Simulation summary

Within PBE+D3, a sheet of Sn<sub>3</sub>MgO<sub>4</sub> (remark: doubtful) is found to have an electron affinity (EA) of 2.5 eV.
Within PBE+D4, the neutral In vacancy (next to 4 As) in GaInPAs [P3m1] (36-atom supercell, referenced to the pure elements) (remark: doubtful: it includes the strain energy of another functional's geometry) is found to have an E<sub>form</sub> of 2.7 eV.
GaIn<sub>2</sub>P<sub>3</sub>(100) [I-4m2] (6.1 Å thick film) was studied in RPBE, where its ionization potential (IP) equals 5.1 eV.
Within DFT (PBE), NbTaN<sub>2</sub>(11-20) [P-6m2] (6.0 Å thick film) is found to have a specific surface energy of 2.5 J/m2.